{"compound": "NiCuAl₂", "space_group": "R3m, No. 160", "system": "constrained to the AgCuAl₂ lattice", "method": "DFT (PBEsol)", "mean distance to the nearest neighbour [Å]": 2.541, "mean distance from the Ni site to its 12 nearest neighbours [Å]": 2.688}
{"compound": "B2 RhAl", "system": "constrained to the RhGa lattice", "method": "DFT (PBEsol)", "mean distance to the nearest neighbour [Å]": 2.594, "mean distance from the Al site to its 8 nearest neighbours [Å]": 2.594}
{"compound": "BaZnSbF", "space_group": "P4/nmm, No. 129", "system": "constrained to the SrZnSbF lattice", "method": "DFT (PBEsol)", "mean distance to the nearest neighbour [Å]": 2.625, "mean distance from the Ba site to its 4 nearest neighbours [Å]": 2.579}
{"compound": "LuNi2Ga2", "space_group": "I4/mmm", "system": "on the lattice of LuNi2Si2", "method": "r2SCAN meta-GGA", "mean distance to the nearest neighbour [Å]": 2.419, "mean distance from the Ga site to its 5 nearest neighbours [Å]": 2.292}
{"compound": "Mo", "space_group": "Im-3m", "system": "+0.75% shear strain between [110] and [001]", "method": "DFT (PBEsol)", "mean distance to the nearest neighbour [Å]": 2.701, "shortest distance from Mo to its first shell of neighbours [Å]": 2.701, "longest distance from Mo to its first shell of neighbours [Å]": 2.720}
{"compound": "B₂NAs", "space_group": "P-4m2, No. 115", "system": "(100) in-plane biaxial strain of +2%, no out-of-plane cell relaxation", "method": "r2SCAN meta-GGA", "mean distance to the nearest neighbour [Å]": 1.802, "shortest distance from N to its first shell of neighbours [Å]": 1.730, "longest distance from N to its first shell of neighbours [Å]": 1.759}
{"compound": "TaWN", "space_group": "P3m1, No. 156", "system": "constrained to the TaWC lattice", "method": "DFT (PBEsol)", "mean distance to the nearest neighbour [Å]": 2.141, "mean distance from the N site to its 6 nearest neighbours [Å]": 2.148}
{"compound": "ZrHfO₄", "space_group": "I4₁/a, No. 88", "system": "constrained to the ZrGeO₄ lattice", "method": "DFT (PBEsol)", "mean distance to the nearest neighbour [Å]": 2.024, "mean distance from the Hf site to its 4 nearest neighbours [Å]": 2.021}
{"compound": "RuTaAl₂", "space_group": "I4/mmm, No. 139", "system": "constrained to the TiTaAl₂ lattice", "method": "DFT (PBEsol)", "mean distance to the nearest neighbour [Å]": 2.800, "mean distance from the Ru site to its 12 nearest neighbours [Å]": 2.827}
{"compound": "Cu₃Ni", "space_group": "P-6m2, No. 187", "system": "constrained to the Ru₃Ni lattice", "method": "DFT (PBEsol)", "mean distance to the nearest neighbour [Å]": 2.565, "mean distance from the Cu site to its 12 nearest neighbours [Å]": 2.628}
{"compound": "Ge₂Si", "space_group": "I4₁/amd, No. 141", "system": "(001) in-plane biaxial strain of +3%, no out-of-plane cell relaxation", "method": "DFT (PBEsol)", "mean distance to the nearest neighbour [Å]": 2.459, "shortest distance from Ge to its first shell of neighbours [Å]": 2.459, "longest distance from Ge to its first shell of neighbours [Å]": 2.500}
{"compound": "SnSi₇", "space_group": "R3m, No. 160", "system": "constrained to the GeSi₇ lattice", "method": "DFT (PBEsol)", "mean distance to the nearest neighbour [Å]": 2.328, "mean distance from the Sn site to its 4 nearest neighbours [Å]": 2.480}
{"compound": "antifluorite Rb₂Te", "space_group": "Fm-3m, No. 225", "system": "-3% strain along [001], no Poisson relaxation", "method": "r2SCAN meta-GGA", "mean distance to the nearest neighbour [Å]": 3.669, "shortest distance from Rb to its first shell of neighbours [Å]": 3.669, "longest distance from Rb to its first shell of neighbours [Å]": 3.669}
{"compound": "HfZrCO", "space_group": "P3m1, No. 156", "system": "constrained to the HfZrCN lattice", "method": "DFT (PBEsol)", "mean distance to the nearest neighbour [Å]": 2.266, "mean distance from the O site to its 6 nearest neighbours [Å]": 2.348}
{"compound": "Zn₂SeTe", "space_group": "P-4m2, No. 115", "system": "+3% strain along [001], no Poisson relaxation", "method": "DFT (PBEsol)", "mean distance to the nearest neighbour [Å]": 2.532, "shortest distance from Se to its first shell of neighbours [Å]": 2.501, "longest distance from Se to its first shell of neighbours [Å]": 2.501}
{"compound": "fcc Pt", "system": "+3.6% [110]/[001] shear strain", "method": "DFT (PBEsol)", "mean distance to the nearest neighbour [Å]": 2.735, "shortest distance from Pt to its first shell of neighbours [Å]": 2.735, "longest distance from Pt to its first shell of neighbours [Å]": 2.806}
{"compound": "AlB2-type ScB₂", "space_group": "P6/mmm, No. 191", "system": "+2.25% [11-20]/[1-100] shear strain", "method": "DFT (PBEsol)", "mean distance to the nearest neighbour [Å]": 2.023, "shortest distance from Sc to its first shell of neighbours [Å]": 2.496, "longest distance from Sc to its first shell of neighbours [Å]": 2.520}
{"compound": "Ta3Ni", "space_group": "Pm-3m", "system": "on the lattice of Mo3Ni", "method": "DFT (PBEsol)", "mean distance to the nearest neighbour [Å]": 2.708, "mean distance from the Ta site to its 12 nearest neighbours [Å]": 2.708}
{"compound": "BN", "space_group": "Fmm2, No. 42", "system": "(010) in-plane biaxial strain of +3%, no out-of-plane cell relaxation", "method": "rev-vdW-DF2", "mean distance to the nearest neighbour [Å]": 1.493, "shortest distance from B to its first shell of neighbours [Å]": 1.493, "longest distance from B to its first shell of neighbours [Å]": 1.494}
{"compound": "RbSnAs", "space_group": "P6₃mc, No. 186", "system": "constrained to the KSnAs lattice", "method": "DFT (PBEsol)", "mean distance to the nearest neighbour [Å]": 2.905, "mean distance from the Rb site to its 6 nearest neighbours [Å]": 3.469}
{"compound": "Ga₃P₂Sb", "space_group": "P3m1, No. 156", "system": "constrained to the Ga₃P₂As lattice", "method": "DFT (PBEsol)", "mean distance to the nearest neighbour [Å]": 2.334, "mean distance from the Sb site to its 4 nearest neighbours [Å]": 2.502}
{"compound": "ZrW₂", "space_group": "Fd-3m, No. 227", "system": "(110) in-plane biaxial strain of +1%, no out-of-plane cell relaxation", "method": "DFT (PBEsol)", "mean distance to the nearest neighbour [Å]": 2.843, "shortest distance from W to its first shell of neighbours [Å]": 2.679, "longest distance from W to its first shell of neighbours [Å]": 2.706}
{"compound": "cubic LuH₂", "system": "(001) in-plane biaxial strain of +2.25%, no out-of-plane cell relaxation", "method": "DFT (PBEsol)", "mean distance to the nearest neighbour [Å]": 2.179, "shortest distance from H to its first shell of neighbours [Å]": 2.179, "longest distance from H to its first shell of neighbours [Å]": 2.179}
{"compound": "BAs", "space_group": "F-43m, No. 216", "system": "constrained to the BP lattice", "method": "DFT (PBEsol)", "mean distance to the nearest neighbour [Å]": 1.958, "mean distance from the As site to its 4 nearest neighbours [Å]": 1.958}